{"compound": "Bi2 P1 Pt6", "space_group": "C2/m", "method": "r2SCAN", "platinum 5d density of states at the Fermi energy per eV per platinum atom": 0.63, "bismuth 6s density of states at the Fermi energy per eV per bismuth atom": 0.049, "bismuth 6p density of states at the Fermi energy per eV per bismuth atom": 0.52, "phosphorus 3p density of states at the Fermi energy per eV per phosphorus atom": 0.44}
{"compound": "Cu1 In1 Ru1 Sc1", "space_group": "Pmmm", "method": "r2SCAN", "scandium 3d density of states at the Fermi energy per eV per scandium atom": 0.49, "ruthenium 4d density of states at the Fermi energy per eV per ruthenium atom": 0.70, "copper 3d density of states at the Fermi energy per eV per copper atom": 0.12, "indium 5s density of states at the Fermi energy per eV per indium atom": 0.040, "indium 5p density of states at the Fermi energy per eV per indium atom": 0.32}